First-principles data

Task: estimate the DFT-LDA result for the (100) surface of ZnTe (P42/mnm) (18.5 Å film).
Answer: ionization potential (IP) 5.51 eV
As measured, ZnTe (cubic) has an ionisation energy of 5.76 eV (298 K, photoelectric threshold).

Task: estimate the HSEsol+SOC result for AsAuO4(1 0 0) surface (I-4) (15.1 Å thin film).
Answer: ionization potential (IP) 9.05 eV

Q: What does rVV10 give for a 2D sheet of ordered Hf0.8Zr0.2Se2 (C2/m) (number of layers: 1)?
A: The ionization potential (IP) is 5.69 eV.

Q: What does r2SCAN meta-GGA give for Ag2RaSe4Si(0 0 1) surface (I222) (4.2 Å thin film)?
A: The ionization potential (IP) is 5.50 eV.

Q: What does DFT-LDA give for a neutral Se vacancy in a sheet of Ga2TeSe (32-atom cell)?
A: The ionization potential (IP) is 5.46 eV.

Task: estimate the r2SCAN meta-GGA result for CdCo2F6(10-10) surface (P-31m) (4.5 Å thin film).
Answer: ionization potential (IP) 5.55 eV

Q: What does DFT-LDA give for ordered Ba0.5Sr0.5O(11-20) surface (P-6m2) (9.1 Å thin film)?
A: The ionization potential (IP) is 2.46 eV.

Q: What does HSE06 hybrid DFT give for Ba3O6Y2(1 0 1) surface (I4/mmm) (8.5 Å thin film)?
A: The ionization potential (IP) is 4.85 eV.

Q: What does revTPSS give for Ag2Se3Si(1 0 0) surface (Cmc21) (12.0 Å thin film)?
A: The ionization potential (IP) is 5.42 eV.

Q: What does DFT-LDA give for a 2D sheet of ordered W0.5Mo0.5SSe (remark: doubtful)?
A: The ionization potential (IP) is 5.48 eV.

Q: What does mBEEF give for F6SrTe(0 1 0) surface (C2/m) (9.5 Å thin film)?
A: The ionization potential (IP) is 6.73 eV.

Task: estimate the HSE06 hybrid DFT result for the (11-20) surface of BaLaNO (R3m) (11.3 Å film).
Answer: ionization potential (IP) 2.55 eV

Q: What does SG4 give for CdClO2Sb(1 1 0) surface (P21/m) (6.6 Å thin film)?
A: The ionization potential (IP) is 6.27 eV.

Q: What does DFT-LDA give for the (100) surface of Ag2TeI4 (I4/m) (12.0 Å film)?
A: The ionization potential (IP) is 6.01 eV.

Task: estimate the PBEsol+D3(BJ) result for ordered MgGe0.5Si0.5N2(1 1 0) surface (Pmn21) (8.4 Å thin film).
Answer: ionization potential (IP) 4.41 eV

Q: What does r2SCAN meta-GGA give for STe2Zn3(0 1 0) surface (Imm2) (12.4 Å thin film)?
A: The ionization potential (IP) is 5.44 eV.

Task: estimate the HLE17 result for the (11-20) surface of NaF3 (R-3m) (3.7 Å film).
Answer: ionization potential (IP) 11.02 eV

Task: estimate the PBE0@PBE result for BrHK2O(1 0 0) surface (P21/m) (12.6 Å thin film).
Answer: ionization potential (IP) 6.23 eV

Task: estimate the DFT (PBEsol) result for AgInMg2Se4(0 1 0) surface (Cm) (10.6 Å thin film).
Answer: ionization potential (IP) 5.40 eV

Q: What does r2SCAN meta-GGA give for Ca2O4Zr(1 0 0) surface (Pbam) (5.7 Å thin film)?
A: The ionization potential (IP) is 5.28 eV.

Task: estimate the HSE06 hybrid DFT result for BaSn2Te3(10-10) surface (P-3m1) (15.9 Å thin film).
Answer: ionization potential (IP) 4.69 eV

Task: estimate the MGGAC result for a neutral vacancy on the antimony sublattice in a sheet of AsO3Sb (30-site supercell) (remark: doubtful).
Answer: ionization potential (IP) 7.10 eV

Q: What does TM give for Cs2F6Pt(11-20) surface (P-3m1) (6.2 Å thin film)?
A: The ionization potential (IP) is 5.65 eV.

Task: estimate the DFT (PBEsol) result for yttrium substituting for scandium in a sheet of I3Sc (1/8 substitution).
Answer: ionization potential (IP) 6.20 eV

Task: estimate the r2SCAN+D3(BJ)-ATM result for a 2D sheet of CdI2-type CaI2 (4 layers thick).
Answer: ionization potential (IP) 6.91 eV

Q: What does r2SCAN meta-GGA give for the (001) surface of B-Ta2O5 (C2/c) (8.1 Å film)?
A: The ionization potential (IP) is 8.67 eV.

Q: What does DFT-LDA give for the (010) surface of In4AlP2As3 (Cm) (8.4 Å film)?
A: The ionization potential (IP) is 5.27 eV.

Task: estimate the r2SCAN+D3(BJ) result for a 2D sheet of O2Sn.
Answer: ionization potential (IP) 8.73 eV

Q: What does HISS give for MnO4Ti(0 0 1) surface (P2/c) (4.9 Å thin film) (remark: not the ground state)?
A: The ionization potential (IP) is 8.66 eV.

Q: What does DFT (PBEsol) give for the (11-20) surface of TlCrOsO6 (P312) (10.2 Å film)?
A: The ionization potential (IP) is 5.73 eV.

Task: estimate the PBEsol+D3(BJ) result for a 2D sheet of BiHO6Se2 (Cmc21) (3 layers thick) (remark: doubtful).
Answer: ionization potential (IP) 5.11 eV

Task: estimate the HSE06 hybrid DFT result for Cl2H2MgO(0 0 1) surface (Pnma) (5.6 Å thin film).
Answer: ionization potential (IP) 6.78 eV